Computed values

compound  space group  system  theory  remark  result
hexagonal niobium disilicide (NbSi2)  P6_222  interstitial O diffusion, highest saddle point along the three-dimensional migration path, O adjacent to 2 Si and 1 Nb  r²SCAN  rough, from a coarse k-mesh  relaxation volume ΔV_rel 12.1 Å³
amorphous InGaZnO4 with 6.9 OH per nm²  -  band of the Ga-O stretch of OH bonded to Ga (the higher in wavenumber of 2 such; one mode per cell) at the reacting site before the step O-H* + O-AlMe2* → (O)2AlMe* + CH4 (earlier: AlMe3 monomer binds at O-H and loses Me as CH4), 1.2 nm² cell  r²SCAN+rVV10  not checked against measurements; one small patch, and a learned potential made the glass; noisy force constants  absolute IR intensity A per cell (E-field perpendicular to the surface) 8.6 km/mol
Al0.67Sc0.33N:Zn,O (rock salt, Zn cation fraction 2.08%, O anion fraction 2.08%)  -  zero pressure, one Al31Sc16ZnN47O SQS  r²SCAN+rVV10  -  average Bader charge of Al 2.52 e; average Bader charge of Sc 1.90 e; average Bader charge of Zn 1.16 e; average Bader charge of N -2.30 e; average Bader charge of O -1.62 e
zinc-blende AlAs  F-43m  vanadium (V, which isn't a vacancy) on Al's site, net spin 2 μB at charge 0 and 3 μB at charge -1  r²SCAN  such barriers missed their lab check, and real ones can be far lower  electron capture barrier from Marcus theory (initial charge state 0) 0.00 eV
amorphous InZnO_x (In/Zn = 1/3)  -  O atom (bonded to 1 In and 3 Zn; 2.63 Å from the defect) at two interstitial H from a split H2 (charge 0; as one H on metal and a hydroxyl; the metals nearest to either H are Zn at 1.6 Å, Zn at 2.3 Å, Zn at 2.4 Å, Zn at 2.4 Å and Zn at 2.6 Å)  HSE06 on r²SCAN geometries  such values missed their lab check; a learned potential made the glass; the sign means little, as η is near 1  C_Q (e²qQ/h) of ¹⁷O -2.08 MHz
hydroxylated monoclinic ZrO2(-111), with 4.5 bridging OH per nm²  -  N atom (in C2H6NZr; bonded to 2 C and Zr) of the adsorbed product of the step O-H* + (O)2Zr(NMe2)2* → (O)3Zr(NMe2)* + HNMe2 (earlier: Zr(NMe2)4 binds at O-H and loses NMe2 as HNMe2, then the grafted group loses NMe2 as HNMe2 to another O-H), coverage 0.75 per nm²  r²SCAN ΔSCF on r²SCAN+rVV10 geometries  not checked against measurements; the product may have lower forms  ΔE_b(N 1s) vs. gas-phase Zr[N(CH3)2]4 (N bonded to 2 C and Zr) -0.88 eV; initial-state effect on the N 1s XPS shift from N bound to 2 C and Zr in the free Zr(NMe2)4 molecule -0.09 eV; final-state (screening) part of the N 1s shift relative to N bonded to 2 C and Zr in gaseous Zr(NMe2)4 -0.79 eV
periclase (magnesium oxide)  -  Al_Mg-Li_Mg, ground-state structure at each charge state q  DD-r²SCAN  the supercell may bias an open shell's anisotropy; not checked against measurements  lowest (most negative or least positive) strain derivative of the formation energy among defect orientations, (001) biaxial tension, charge state +1, Fermi level at the valence band maximum 39 meV/%; (dE_f/dε_∥)_max over orientations, (001) biaxial strain, tension positive, q = +1, E_F = E_VBM 63 meV/%; strain derivative of the defect formation energy for uniaxial stress along [110] (tensile strain positive), charge state +1, E_F at the VBM, minimum over defect orientations 17 meV/%; max. dE_f/dε over orientations (uniaxial stress ∥ [110], tensile ε > 0, q = +1, E_F = E_VBM) 33 meV/%
amorphous Ga-Zn oxide (Ga:Zn = 1:2)  -  O atom (bonded to 2 Ga and 2 Zn; to 2 Ga and 1 Zn without the defect; 2.85 Å from the defect) at an O vacancy (charge 0; the missing O was bonded to 1 Ga and 3 Zn; nearest metals Zn at 1.6 Å, Zn at 1.7 Å, Ga at 1.8 Å, Zn at 2.3 Å and Zn at 3.5 Å)  r²SCAN  not checked against measurements; a learned potential made the glass; with the core hole its sign may differ  initial-state ΔBE(O 1s) vs. the O mean in the defect-free film 0.43 eV; initial-state contribution to the O 1s binding energy shift, referenced to the same atom with no defect present 0.25 eV
trigonal ditantalum nitride (Ta2N)  P-3m1  freestanding (10-10) thin film (t = 1.78 nm), [1-210] transport at 300 K, 20-atomic-layer slab with two Ta-terminated surfaces, each cleaved 0.89 Å above the underlying Ta layer  RPBE on rescaled r²SCAN geometries  not checked against measurements; functionals differ widely on its moments  conductance per unit width in the ballistic limit 11.8 G₀/nm; specific ballistic conductance G_b/A 0.512 ×10¹⁵ S/m²; ratio of ballistic conductance per cross-sectional area to that of the bulk 0.754; σ/σ_bulk (same constant τ) 0.409
intermediate species formed as GeCl(NH2)3 and NH3 undergo gas-phase protonolysis to Ge(NH2)4 and HCl  -  multiplicity = 1, with the newly formed Ge-N bond, the pre-existing H-N bond and no other reacting bond  ωB97X-D3(BJ)  -  relative entropy at 298 K and 1 bar (vs. separated reactants) -157.5 J/(mol K); net Hirshfeld charge on the first reactant moiety -0.29 e
hydroxylated wurtzite ZnO(0001) (5.6 bridging OH/nm²)  -  Al atom (in AlCl2; bonded to 2 Cl, and to 2 O of the surface) of reacted AlCl3 (split into AlCl2 (on O and Zn) and Cl (on Zn)), at a coverage of 0.92/nm²  PBEsol ΔSCF on r²SCAN+rVV10 geometries  not checked against measurements; the slab has an unscreened polarization field; other products may be lower  Al 2p3/2 chemical shift referenced to the aluminum atom bonded to 3 Cl in the free AlCl3 molecule -4.71 eV
4H-SiC  P63mc  Fe on Si's site, on the hexagonal site of Si, net spin 5 μB at charge -1 and 4 μB at charge -2  r²SCAN  one charge would lose its carrier to a band; such values missed their lab check  free-to-bound emission linewidth at 0 K (hole capture in charge state -2) 0.34 eV
aqueous [Ru(C3H2O4)2(OH)(H2O)]²⁻  -  octahedral, doublet, ligand bound by 4 carboxyl O; ligand, in any protonation state: malonate  B3LYP-D4/C-PCM with no outer waters  -  highest ν_harm 3796 cm^-1
AlHI adsorbed on Al/Cu-terminated η2-CuAl(001) (axes b < c < a)  -  -  RPBE//rev-vdW-DF2  the same calculation in rev-vdW-DF2 missed its lab check  formation energy relative to Al(s) and HI(g) -1.42 eV
bare molybdenum (110) substrate  -  band of the Mo-N stretch of N bonded to two C and two Mo (mixed with the skeletal bend at N bonded to two C and two Mo; one mode per cell) at the reacting site after the step NMe2* → MeN=CH2* + H* (earlier: NMe2 is adsorbed alone), 1.1 nm² supercell  r²SCAN+rVV10  such values missed their lab check in r2SCAN+rVV10; the product may have lower forms  harmonic normal-mode frequency 435 cm^-1; ω_harm (D in place of H) 403 cm^-1
hydrogen transfer from adsorbed SiH2F2 to the Si-terminated HfSi(210) surface (b < c < a setting) to form adsorbed SiHF2  -  -  optB88-vdW//rev-vdW-DF2  not checked against measurements  reaction energy for separately adsorbed reactants and products 0.25 eV
Co(CH2CHCH2)(CO)3* → Co(CO)3* + CH2CHCH2* on I-precovered (5.1 nm⁻²) Co/Si-terminated CoSi(100)  -  1.56 nm² surface supercell  optB88-vdW//rev-vdW-DF2  the same calculation in rev-vdW-DF2 missed its lab check on clean surfaces' barriers; it binds differently on the clean surface  change in apparent activation energy relative to the clean surface, both measured from the gas phase 1.03 eV
bridged organosilica glass (SiCOH) with 25% CH2 and 75% O bridges (simulated as Si32C16O48H32)  -  reaction Si-C + HBr → Si-Br + H-C of one molecule with one Si-C bond, site-averaged over 3 representative bonds  PBE0-D3(BJ) on r²SCAN+rVV10 geometries  barely checked against measurements; the glass is a bond-switching model; probably about 0.2 eV too low, to judge by coupled cluster on molecules  saddle-point energy (isolated molecule + pristine glass taken as zero) 1.54 eV; ΔE‡ relative to the molecule's lowest minimum beside the bond 1.84 eV
interstitial C near the interface between nitrided SiO2 and the polar faces of 4H-SiC  -  2.2 Å into the amorphous SiO2 from interface 2, the C face, (000-1), of 4H-SiC against nitrided SiO2, bonded to 1 O + 1 Si at charge +2, bonded to 1 O + 2 Si at charge -2  HSE  one site in one model; its rebonding leaves an atom further out short of a bond; the defect moves or rebonds away from this site  total spin magnetization in charge state -2 0.00 μB; nearest-neighbour distance of the C atom (C–O), q = -2 1.454 angstrom; Q(C) from IAO analysis, charge state -2 -0.77 e
zinc-blende gallium arsenide  -  Mg_Ga-Si_Ga, charge 0, Cs symmetry, local vibrational mode: the 5th highest of 6, mainly a stretch of As-Mg  r²SCAN  -  Δω_harm (²⁴Mg → ²⁶Mg at the defect Mg) -9.6 cm^-1
NH3* → NH2* + H* on I-precovered Al/Co-terminated CoAl(110) (3.3 I/nm²)  -  0.91 nm² surface supercell  r²SCAN+rVV10//rev-vdW-DF2  the same calculation in rev-vdW-DF2 missed its lab check on clean surfaces' barriers; the slab's lower magnetic state isn't used  E_a from the adsorbed reactant 0.88 eV; activation energy of the reverse reaction from the separately adsorbed products 1.55 eV; change in apparent activation energy relative to the clean surface, both measured from the gas phase -0.17 eV
Si3H8 adsorbed on Si-terminated tetragonal MoSi2(112) precovered with 4.0 PF3 per nm²  -  1.24 nm² surface supercell  rev-vdW-DF2  this method missed its lab check on clean surfaces; the surface itself rearranges; the layer rearranges into a lower form than its reference; an adsorbed state may be short-lived; the layer has a lower arrangement that the search missed; the search may have missed a lower arrangement of the layer  adsorption energy E_ads (negative = bound) -0.53 eV; change in adsorption energy relative to the clean surface (positive = weaker binding) 0.02 eV
wurtzite AlN alloyed with Mg and Sn at 25% and 25% of the cation sites, respectively  -  zero stress, single Al24Mg12Sn12N48 SQS, lowest-energy unconstrained switching path found, 48 f.u. reversed  r²SCAN+rVV10  -  volume per cation site at the transition state 24.45 Å³; c/a ratio in the transition-state geometry 1.607; calculated E_g (at the transition state) 0.86 eV
SiO2 on (110)-oriented Si0.75Ge0.25 strained to match the silicon lattice  -  Si atom (bonded to 1 O at 1.64 Å, 1 N at 1.82 Å and 2 Si at 2.43 to 2.47 Å; bonded to the added N; 0.8 Å into the Si0.75Ge0.25 from the interface) at a Si dangling bond (backed by three Si, a centre of the Pb family) with N in place of the Si (charge 0; 1.2 Å into the Si0.75Ge0.25 from the interface) in a stack  PBEsol ΔSCF on HSE06 geometries  atoms' shifts narrowly missed their lab check; one small model of the interface; the frozen core made Si's shifts 12% too large in test molecules  Si 2p binding energy shift referenced to the average in the interior of defect-free Si0.75Ge0.25 1.69 eV; ΔE_init(Si 2p) relative to the mean binding energy inside defect-free Si0.75Ge0.25 1.19 eV; contribution of final-state effects to the silicon 2p XPS peak shift from the mean position inside the Si0.75Ge0.25 without the defect 0.50 eV